{"formula": "monoclinic Co4 Si4 Ti1 V2 Zr1", "sg": "Pm", "xc": "r2SCAN meta-GGA", "remark": "doubtful: it includes the strain energy of another functional's geometry", "excess enthalpy over a mechanical mixture of Pmn21 TiVCo2Si2 and Pmn21 ZrVCo2Si2 [meV per atom]": 3.344}